DFT results

Compound & Symmetry & Case & Method & Remark & Result \\
\hline
gaseous tris(dimethylamino)silane (SiH(NMe2)3) & - & Si atom (bonded to H and 3 N), isolated molecule & RPBE ΔSCF on r²SCAN+rVV10 geometries & - & core-level Si 2p3/2 binding energy (from the vacuum level, calibrated to one measured line) 106.06 eV; core-level Si 2p3/2 binding-energy shift (relative to Si bonded to 4 H in gaseous SiH4) -1.04 eV \\
cubic Ir & #225 & exchange of a solute Pt atom with a neighboring Ir vacancy, 2.72 Å hop along (0, 0.5, 0.5) in fractional coordinates & LAK + a wind-force scattering model & the same calculation in r2SCAN missed its lab check; the calculated sign isn't robust; its sign is often wrong in transition metals & electron-wind coefficient K, the wind's effective charge times the resistivity (negative if pushed along the electron flow) (current along the jump) 0.000 μΩ cm \\
HfBr4/a-SiO2 (4.1 F nm⁻²) & - & coverage 0.69 × 10¹⁴ cm⁻², molecular state & HSE06-D3//r²SCAN+rVV10 & not checked against measurements; one small patch, and a learned potential made the glass; the surface is metastable, as it has a lower form & adsorption energy (negative if bound) -0.79 eV \\
3C-SiC & - & iridium atom occupying a silicon lattice site (IrSi), defects of charge +1, ignoring scattering from mobile carriers & HSE06 (partly with r²SCAN force constants) + T-matrix and Boltzmann transport & the same calculation in r2SCAN missed its lab check on dopants that give free carriers; the defect's scattering is probably a little low; rough, as it's largely extrapolated to long waves; from a small supercell, whose images affect the defect strongly & lattice thermal conductivity at 300 K (1e21 defects/cm³) 47.3 W/(m K) \\